Calculated properties

Cd3Hg2S4Te (Imm2) | N12 | lowest optical-branch frequency at the BZ center (negative for an imaginary mode): 27.09 cm^-1
β-W, +0.5% uniaxial strain along [110] | PBEsol | lowest optical-branch frequency at the BZ center (negative for an imaginary mode): 99.16 cm^-1
YbPdLi₄ intermetallic (F4̄3m) | MACE-MPA-0 (machine-learned potential) | lowest optical-branch frequency at the BZ center (negative for an imaginary mode): -91.03 cm^-1
TiWZn₄ intermetallic (F4̄3m) | PBEsol | lowest optical-branch frequency at the BZ center (negative for an imaginary mode): 83.83 cm^-1
zinc silicide (Zn₂Si) (Fm3̄m), -2% biaxial strain in the (001) plane | LDA | lowest optical-branch frequency at the BZ center (negative for an imaginary mode): 130.8 cm^-1
SnGe₂O₆ (P3̄1m) | PBEsol | lowest optical-branch frequency at the BZ center (negative for an imaginary mode): 164.6 cm^-1 | average high-frequency dielectric constant: 4.640 | isotropically averaged refractive index n(λ → ∞): 2.154
PbBiO₂F (P2₁/m) | PBEsol | lowest optical-branch frequency at the BZ center (negative for an imaginary mode): 57.60 cm^-1 | average high-frequency dielectric constant: 5.078 | isotropically averaged refractive index n(λ → ∞): 2.253
NiCu₂In₄ intermetallic (R3̄m), +3% biaxial strain in the (0001) plane | PET-MAD-S 1.6 (machine-learned potential) | lowest optical-branch frequency at the BZ center (negative for an imaginary mode): 61.21 cm^-1
rubidium calcium thorium selenide (Rb₂CaThSe₄) (P2/m) | r2SCAN | lowest optical-branch frequency at the BZ center (negative for an imaginary mode): 57.03 cm^-1 | average high-frequency dielectric constant: 4.529 | isotropically averaged refractive index n(λ → ∞): 2.128
CdHg₄SeTe₄ (R3m), +3% biaxial strain in the (11-20) plane | SevenNet-l3i5 (machine-learned potential) | lowest optical-branch frequency at the BZ center (negative for an imaginary mode): 17.26 cm^-1
Al₃AsSb₂ (P6₃mc) | r2SCAN | lowest optical-branch frequency at the BZ center (negative for an imaginary mode): 35.66 cm^-1 | Tr(κ_L)/3 at 300 K: 34.42 W m-1 K-1 | lattice thermal conductivity κ_⊥ (normal to c) at 300 K: 39.01 W m-1 K-1 | κ_L along the c axis at 300 K: 25.24 W m-1 K-1 | mean κ_lat of the monoisotopic crystal at T = 300 K: 35.23 W m-1 K-1
strontium copper selenide (SrCu₂Se₂) (I4/mmm) | r2SCAN | lowest optical-branch frequency at the BZ center (negative for an imaginary mode): 71.44 cm^-1
Cu₂CdSiS₂Te₂ (C2), +1% uniaxial strain along [001] | r2SCAN | lowest optical-branch frequency at the BZ center (negative for an imaginary mode): 52.50 cm^-1
Cd₅S₂Te₃ (I4̄m2) | PBEsol | lowest optical-branch frequency at the BZ center (negative for an imaginary mode): 28.70 cm^-1 | Tr(κ_L)/3 at 300 K: 3.327 W m-1 K-1 | lattice thermal conductivity κ_⊥ (normal to c) at 300 K: 3.768 W m-1 K-1 | mean κ_lat of the monoisotopic crystal at T = 300 K: 3.369 W m-1 K-1
HfAu intermetallic (P4/nmm), on the lattice of TaAu | HSE06 | lowest optical-branch frequency at the BZ center (negative for an imaginary mode): 69.70 cm^-1
cadmium lead arsenide (CdPb₂As₂) (R3̄m) | LDA | lowest optical-branch frequency at the BZ center (negative for an imaginary mode): 46.79 cm^-1
Sr₂Ca₂Mg₂AsP₃ (Cm), +1.5% shear strain between [001] and [010] | HSE06 | lowest optical-branch frequency at the BZ center (negative for an imaginary mode): 84.31 cm^-1
AgBC4N4 (P-43m), -3% uniaxial strain along [001] | PBEsol | lowest optical-branch frequency at the BZ center (negative for an imaginary mode): 52.24 cm^-1 | average high-frequency dielectric constant: 2.639 | isotropically averaged refractive index n(λ → ∞): 1.624 | optical birefringence (extraordinary minus ordinary): -0.022
RbKPdC2 (P3m1) | r2SCAN | lowest optical-branch frequency at the BZ center (negative for an imaginary mode): 44.03 cm^-1
Zn₂Ge₂P₂SbAs (P1), +1.6% biaxial strain in the (001) plane | PBEsol | lowest optical-branch frequency at the BZ center (negative for an imaginary mode): 69.06 cm^-1
SnBrI₃ (P2₁), at 4 GPa | PET-OMAD-S+D3(BJ) (machine-learned potential) | lowest optical-branch frequency at the BZ center (negative for an imaginary mode): 18.38 cm^-1
YOs intermetallic (P6₃/mmc) | HSE06 | lowest optical-branch frequency at the BZ center (negative for an imaginary mode): 81.24 cm^-1
Ti₂CuAl₅ intermetallic (P4/mmm) | PBEsol | lowest optical-branch frequency at the BZ center (negative for an imaginary mode): 58.65 cm^-1
In3Ga2AlAs6 (P3m1) | PBEsol | lowest optical-branch frequency at the BZ center (negative for an imaginary mode): 30.11 cm^-1 | Tr(κ_L)/3 at 300 K: 11.99 W m-1 K-1 | lattice thermal conductivity κ_⊥ (normal to c) at 300 K: 13.85 W m-1 K-1 | mean κ_lat of the monoisotopic crystal at T = 300 K: 12.05 W m-1 K-1
Hg₅Se₄Te (R3m), +2.4% uniaxial strain along [0001], other dimensions held | Stillinger-Weber (force field) | lowest optical-branch frequency at the BZ center (negative for an imaginary mode): 24.27 cm^-1
GaAl3SbAs3 (R3m), -3.6% uniaxial strain along [1-100] | PBEsol | lowest optical-branch frequency at the BZ center (negative for an imaginary mode): 40.73 cm^-1
sodium lithium bismuth bromide (NaLi₂BiBr₆) (R3̄), +1.5% biaxial strain in the (0001) plane | PBEsol | lowest optical-branch frequency at the BZ center (negative for an imaginary mode): 47.09 cm^-1 | average high-frequency dielectric constant: 3.782 | isotropically averaged refractive index n(λ → ∞): 1.945 | optical birefringence (extraordinary minus ordinary): -0.221
GaAlInB₂N₅ (Cm), -2.4% biaxial strain in the (001) plane | PBEsol | lowest optical-branch frequency at the BZ center (negative for an imaginary mode): 107.9 cm^-1 | average high-frequency dielectric constant: 5.937 | isotropically averaged refractive index n(λ → ∞): 2.437
Si₅GeSn₄ (R3m), at 2 GPa | PBEsol | lowest optical-branch frequency at the BZ center (negative for an imaginary mode): 36.09 cm^-1
Ca2Ag3Ga (Cm) | PET-OMat-S (machine-learned potential) | lowest optical-branch frequency at the BZ center (negative for an imaginary mode): 62.13 cm^-1
CaY2InS (P4/mmm) | PBEsol | lowest optical-branch frequency at the BZ center (negative for an imaginary mode): 49.60 cm^-1
LuTi₂Ga₄ intermetallic (I4/mmm), +1.2% uniaxial strain along [001] | PBEsol | lowest optical-branch frequency at the BZ center (negative for an imaginary mode): 76.65 cm^-1